DFT results

We ran r2SCAN meta-GGA on a Zn atom (bonded to 4 O; 3.61 Å from the defect) at an O vacancy holding one H (charge +1; as H on metal; the missing O was bonded to 2 In and 2 Zn; nearest metals Zn at 2.0 Å, In at 2.3 Å, In at 2.3 Å, Zn at 3.0 Å and Zn at 3.1 Å) in amorphous oxide with a metal composition of In:Ga:Zn = 2:1:3 (remark: such values missed their lab check; a learned potential made the glass) and found that its electric quadrupole interaction constant C_Q(⁶⁷Zn) is 13.8 MHz and its asymmetry ηQ of the quadrupole coupling tensor is 0.88.